Computed values

formula & symmetry & case & theory & remark & result \\
\hline
Ag$_2$TeI$_4$ & I4/m & - & GFN1-xTB (tight binding) & - & mean atomic volume 35.3 A^3/atom \\
LaAuAl & P-62m & on the lattice of LaNiAl & r2SCAN meta-GGA & - & mean nearest-neighbour (NN) spacing 2.778 angstrom; mean distance between the Au site and its first-shell neighbors 2.838 angstrom \\
Ra$_2$LaFeO$_6$ & Fm$\bar{3}$m & - & HSE06 hybrid DFT & not the ground state; without LO-TO splitting & ω$_{max}$(Γ) 669 cm^-1 \\
LuTiN2 & R-3m & on the lattice of YTiN2 & PET-MAD-S 1.6 (machine-learned potential) & - & frequency of the lowest Γ-point optical mode (negative values denote imaginary frequencies) 152.1 cm^-1 \\
CdZn$_4$S$_3$Te$_2$ & Imm2 & - & r2SCAN meta-GGA & - & formation energy from the elements -0.74 eV/atom \\
B$_4$Al$_2$N$_3$P$_3$ & C222 & - & DFT (PBEsol) & - & bulk modulus 181 GPa \\
Al$_6$As$_5$Sb & C222 & at a pressure of 1 GPa & HSE06 hybrid DFT & - & calculated E$_g$ 1.83 eV \\
Mo$_2$RuIr$_5$Al$_4$ & I4/mmm & -0.8% strain applied along the [100] axis & optB88-vdW & - & electronic DOS in a window of about ±0.4 eV centered on the Fermi energy 0.326 states/eV per atom \\
Zn$_3$Y & Pm$\bar{3}$m & - & WC & without LO-TO splitting & ω$_{max}$(Γ) 198 cm^-1 \\
Ga$_2$AsN & Cm & - & PET-OMAD-S (machine-learned potential) & - & Γ-point frequency of the computational cell's topmost phonon branch 571.5 cm^-1; mixing energy relative to GaN and GaAs in the P63mc structure 175.6 meV/atom \\
AlAsGeSe & P3m1 & on the lattice of AlAsSiSe & r2SCAN+D3(BJ) & without LO-TO splitting & ω$_{max}$(Γ) 430 cm^-1 \\
MgAg$_2$SiSe$_4$ & Pmn2$_1$ & - & r2SCAN meta-GGA & - & mean atomic volume 25.1 A^3/atom \\